DFT results

We ran DFT (PBEsol) on GePb<sub>2</sub>Te<sub>3</sub> in P-3m1 (remark: doubtful) and found that its electron effective mass is 0.11 electron masses.
We ran HSE12 on Fe<sub>3</sub>GaZn<sub>2</sub> in P6/mmm (remark: not the ground state) and found that its calculated band gap is 0.00 eV.